Computed values

We ran r²SCAN on Ti5NbZn2 (space group I4/mmm) and found that its net moment is 0.36 μB per atom.